1. trigonal Pb3SnS3I2 [No. 156], start: r²SCAN: GW (G0W0@r²SCAN) calculated E_gap 1.35 eV